DFT results

crystal	symmetry	system	method	maximum first-shell bond length around titanium [Å]	mean ε$_{trans}$ [%]
ZrTiSiGe	#6	uniaxially strained by -1.6% along [010]	DFT-PBEsol	2.921	0.511